HSE06 hybrid DFT gives a neutral V vacancy in CsVI3 (P63/mmc) (30-atom cell) (remark: not the ground state) a calculated largest gap near E_F of 1.494 eV, a calculated E_gap (HOMO-LUMO) of 1.494 eV, a total spin moment m_s of the cell of 13 Bohr magnetons and a largest local magnetic moment (spin contribution) of 2.816 Bohr magnetons.

HSE06 hybrid DFT predicts that substitutional Fe on the vanadium site (10-fold site) in SrV3O7 (No. 59) (sublattice concentration 1/12) (remark: doubtful) has a calculated largest gap near E_F of 2.041 eV.

r2SCAN+rVV10 predicts that substitutional Si on the P site in CsNaCuP (No. 11) (sublattice concentration 1/8) has a calculated largest gap near E_F of 0.281 eV and a calculated E_gap (HOMO-LUMO) of 0.235 eV.

HISS gives substitutional F on the O site in MnPbTeO6 (No. 149) (doped with 2.78% fluorine) (remark: not the ground state) a calculated largest gap near E_F of 2.760 eV, a calculated E_gap (HOMO-LUMO) of 2.760 eV, a total spin moment m_s of the cell of 19 Bohr magnetons and a largest local magnetic moment (spin contribution) of 3.490 Bohr magnetons.